{"compound": "tetragonal F₂Mg", "system": "interstitial H", "method": "HSE", "charge-state transition level (+/-) referenced to the VBM [eV]": 6.76, "charge-state transition level (+/-) under the CBM [eV]": 2.71}
{"compound": "Bi1.917Cr0.083Te3", "space_group": "R-3m", "system": "random alloy", "method": "r²SCAN+rVV10", "heat of mixing [meV atom⁻¹]": 3.5, "enthalpic interaction parameter [eV per shared site]": 0.222, "spin magnetisation per atom [μB/atom]": 0.05, "crystal density [g/cm^3]": 7.54, "relative excess volume V^E/V_Vegard [%]": 0.3}
{"compound": "A-La₂O₃", "system": "substitutional Sr on the La site paired with substitutional N on the O site", "method": "HSE", "remark": "N_O–Sr_La(+6) may not be converged", "metastable charge-state transition level (6+/5+) referenced to the VBM [eV]": 0.70, "metastable charge-state transition level (6+/5+) under the CBM [eV]": 4.60}
{"compound": "ottemannite S₃Sn₂", "system": "substitutional Cl on the S site, site 4c at 0.28 0.25 0.71", "method": "r²SCAN+rVV10 with HSE06 band edges", "remark": "further charges may be stable", "zero-phonon transition energy for hole capture by the q = -1 defect [eV]": 0.93, "reorganisation energy λ for hole capture by a centre of charge -1 [eV]": 0.42, "avg. phonon energy (h⁺ capture at q = -1) [meV]": 24, "lower bound on the HR factor for hole capture at charge -1": 17.5, "classical NMP hole-capture barrier (initial charge state -1) [eV]": 0.15, "PL band maximum ħω_max for radiative capture of a VBM hole in charge state -1 [eV]": 0.51}
{"compound": "TeZn", "system": "Auᵢ migration, charge state -1", "method": "HSE", "remark": "this method missed its lab check", "three-dimensional diffusion barrier [eV]": 0.49}
{"compound": "Si", "system": "P substitutional paired with a P substitutional", "method": "r²SCAN", "complex binding energy for P_Si (q = +1) + P_Si (q = +1) -> (P_Si–P_Si) (q = +2) (positive means attraction) [eV]": -0.87}
{"compound": "Zn2SiO4", "space_group": "I-42d", "system": "F on O's site", "method": "r²SCAN with HSE06 band edges", "remark": "further charges may be stable", "charge-state transition level (+/-) referenced to the VBM [eV]": 4.65, "charge-state transition level (+/-) under the CBM [eV]": 0.09}
{"compound": "InSe₃Si", "space_group": "No. 12", "system": "interstitial H", "method": "DD-RSH-CAM", "charge-state transition level (+/-) referenced to the VBM [eV]": 0.87, "charge-state transition level (+/-) under the CBM [eV]": 0.57}
{"compound": "LiSe₂Tb", "space_group": "No. 166", "system": "substitutional Zr on the Tb site, in the growth that favours it most", "method": "r²SCAN with HSE06 band edges", "remark": "further charges may be stable", "defect formation enthalpy with the Fermi energy at midgap [eV]": -0.33}
{"compound": "ScSiTe₃", "space_group": "No. 162", "system": "substitutional F on the Te site", "method": "HSE", "charge-state transition level (+/-) referenced to the VBM [eV]": 1.04, "charge-state transition level (+/-) under the CBM [eV]": 0.20}
{"compound": "corundum (Al₂O₃)", "system": "Al vacancy paired with substitutional F on the O site", "method": "HSE", "remark": "v_Al can rearrange into a lower defect", "complex binding energy for F_O (q = +1) + V_Al (q = -1) -> (F_O–V_Al) (q = 0) (positive means attraction) [eV]": 1.61, "complex binding energy for F_O (q = +1) + V_Al (q = -2) -> (F_O–V_Al) (q = -1) (positive means attraction) [eV]": 1.70, "complex binding energy for F_O (q = +1) + V_Al (q = -3) -> (F_O–V_Al) (q = -2) (positive means attraction) [eV]": 1.83}
{"compound": "MgCl₂·H₂O(001) slab", "space_group": "No. 62", "system": "terminated by H over O", "method": "r²SCAN+rVV10", "outward relaxation of surface H atoms relative to the slab center [Å]": -0.10}